{"formula": "bare monoclinic ZrO2(-111)", "case": "surface Zr atom (bonded to 7 O, and to F of the adsorbate; 1.4 Å below the adsorbate-free surface's top heavy atom) beside reacted hexafluorobutadiene (split into C4F4 (on O and Zr) and 2 × F (on Zr)), coverage 0.75 per nm²", "xc": "r2SCAN ΔSCF on r2SCAN+rVV10 geometries", "remark": "its lab check passed, but had no case like this; other products may be lower; less sure for a transition metal in a compound", "core-level Zr 3d5/2 binding-energy shift (relative to the substrate's own line) [eV]": -0.14, "initial-state part of the Zr 3d5/2 shift (relative to the substrate's own line) [eV]": -0.23, "final-state (screening) part of the Zr 3d5/2 shift (relative to the substrate's own line) [eV]": 0.09}